DFT results

Formula; Case; Method; Remark; Shortest Cl–W distance between the molecule and the surface (Cl in the molecule, W in the surface) [Å]; z(Hf, precursor) − z(top heavy atom, undisturbed layer) [Å]; net Bader charge of the adsorbed molecule [e]
bare W(110); "HfCl4 adsorbed on a full inhibitor layer of 1,3-dimethylimidazol-2-ylidene (bound by IMe → C5H7N2* + ½ H2; 3.4 per nm²), less one molecule per cell,, 1.48 nm² cell"; r2SCAN+rVV10; a better pose may have been missed; 3.04; 0.8; -0.26